Formula	Space group	Method	Result
triclinic Li₇AlNb₂O₁₀	P1̄, #2	r²SCAN	crystallographic density Dx 3.95 g/cm³; formation energy ΔEcp relative to the most competing phases 19 meV atom⁻¹; E_coh 5.47 eV/atom
monoclinic NaSrCu₂ScZrSe₆	P2₁, #4	r²SCAN	crystallographic density Dx 5.23 g/cm³; formation energy ΔEcp relative to the most competing phases 3 meV atom⁻¹; E_coh 4.43 eV/atom
orthorhombic CaYO(BO₃)	Pnma, #62	r²SCAN	cell volume per atom 12.8 Å^3/atom
orthorhombic Ho₂ReB₆	Pbam, #55	r²SCAN	cell volume per atom 10.7 Å^3/atom